First-principles data

Calculations on missing O atom near the interface of amorphous La2O3 with amorphous HfO2 (3-coordinated site (all Hf) in amorphous HfO2, 2.3 Å away from interface 1) with HSE06 (remark: one site in one model; this method missed its lab check) yield an A_iso(177Hf) of the atom with the highest spin population, q = +1 of 201.1 MHz.